DFT results

| Compound | Space group | System | Functional | Remark | Result |
|---|---|---|---|---|---|
| zinc-blende carborundum | - | Au_Si defect, 3C polytype, charge +1, spin 1, about C1 symmetry, nucleus: C with 4 Si at 1.88 to 1.89 Å, 6.38 Å from the atom with the most spin | r2SCAN on HSE06 geometries | the ground state is unsure | local spin population from Voronoi analysis 0.031 electrons |
| diamond cubic Si | Fd-3m | Ga on Si's site next to S on Si's site, charge 0, spin 1/2, about C3v symmetry, nucleus: Si with 4 Si at 2.36 Å, 4.5 Å from the atom with the most spin, mean of 3 alike | DD-PBE0 on HSE06 geometries | probably depends on the cell's size | local spin population from Voronoi analysis 0.001 electrons |
| hafnium(IV) oxide | Pca21, no. 29 | Ta_Hf-N_O complex, charge +1, spin 1/2, on the O site with 3 Hf at a mean 2.10 Å, about C1 symmetry, nucleus: Hf with 6 O at 2.03 to 2.24 Å and 1 N at 2.26 Å, 2.26 Å from the atom with the most spin | DD-PBE0 on HSE06 geometries | the electron may be partly the host's own | local spin population from Voronoi analysis -0.006 electrons |
| ordered Hf0.5Zr0.5O2 | Pc, no. 7 | W_Hf-Al_Hf complex, polar orthorhombic phase, Hf and Zr in alternate (001) planes, charge -2, spin 3/2, about C1 symmetry, nucleus: Hf with 7 O at 2.03 to 2.27 Å, 3.41 Å from the atom with the most spin | HSE | - | local spin population from Voronoi analysis 0.007 electrons; d-projected spin magnetization within the atom's PAW sphere 0.005 electrons |
| A-type lanthanum sesquioxide | - | Sc_La defect, charge -1, spin 1/2, about Cs symmetry, nucleus: La with 7 O at 2.34 to 2.84 Å, with the most spin | r2SCAN on HSE06 geometries | the cell is far too small for this state | local spin population from Voronoi analysis 0.090 electrons |
| rutile tin(IV) oxide | - | Zn_Sn-Ta_Sn complex, charge +1, spin 1, about C1 symmetry, nucleus: Sn with 6 O at 2.03 to 2.07 Å, 4.7 Å from the atom with the most spin | HSE | - | local spin population from Voronoi analysis -0.001 electrons |